Simulation summary

Q: What does r2SCAN give for the La-Pd-Cu compound La2Pd2Cu [Immm, no. 71]?
A: The volume-normalized absorption cross section of a small nanosphere in water (400–700 nm) is 18 μm²/μm³ and the volume-normalized absorption cross section of a small nanosphere in water (700–1350 nm) is 6.1 μm²/μm³.

Q: What does r2SCAN give for the V-Mo compound VMo [Cmmm, no. 65]?
A: The volume-normalized absorption cross section of a small nanosphere in water (400–700 nm) is 10 μm²/μm³ and the volume-normalized absorption cross section of a small nanosphere in water (700–1350 nm) is 3.8 μm²/μm³.

Q: What does r2SCAN give for Ni6Cu5Si (nickel copper silicide) [Cmmm, no. 65]?
A: The volume-normalized absorption cross section of a small nanosphere in water (400–700 nm) is 21 μm²/μm³ and the volume-normalized absorption cross section of a small nanosphere in water (700–1350 nm) is 4.1 μm²/μm³.

Task: estimate the r2SCAN result for the Pt-Cu-Au-In compound PtCuAuIn [I-4m2, no. 119].
Answer: volume-normalized absorption cross section of a small nanosphere in water (400–700 nm) 22 μm²/μm³ and volume-normalized absorption cross section of a small nanosphere in water (700–1350 nm) 4.5 μm²/μm³